DFT results

When the Al2SbP(11-20) surface (No. 160) (slab thickness = 6.2 Å) is calculated with r2SCAN meta-GGA, the ionization energy is 5.26 eV.
We ran HSE06@PBE on the Pb2MgSeTe2(110) surface (No. 107) (slab thickness = 6.3 Å) and found that its ionization energy is 4.80 eV.